Simulation summary

1. KAuI4O12 (C2): r2SCAN meta-GGA effective hole mass mh along the reciprocal axis a* 10 m0, hole effective mass along [001] 13 m0, mh* along b 15 m0